Simulation summary

According to PBEsol, a Cr-for-Fe substitution in MnFe3Si4 (R3, no. 146) (1 in 12) has a substitution energy E_sub of 0.61 eV.